First-principles data

CCSD(T)//ωB97X-D3(BJ) run on gas-phase ligand exchange InCp + AlH3 → InH + AlH2Cp (remark: not checked against measurements) finished: heat of reaction ΔH at 298 K = 100.7 kJ/mol
LDA run on wurtzite AlN alloyed with Mg and Ti at 8.33% and 8.33% of the cation sites, respectively, stress-free, one quasi-random Al40Mg4Ti4N48 cell, lowest unconstrained path found for polarization reversal in 48 formula units (remark: not checked against measurements) finished: activation barrier for ferroelectric switching = 79.6 meV per formula unit